Calculated properties

| Compound | Space group | System | Theory | C–P distance to the 4 nearest P neighbors [Å] | C–P bond-stretching force constant (4 nearest P neighbours) [eV/Å²] |
|---|---|---|---|---|---|
| cubic indium phosphide | F-43m | carbon replacing indium (C_In), charge state +1 | hybrid DFT (HSE06) | 1.99 | 4.1 |